{"formula": "LiScF4", "sg": "R-3m", "case": "under an applied pressure of 2.5 GPa", "xc": "DFT (PBEsol)", "calculated lowest direct band-gap energy E_dir [eV]": 5.975}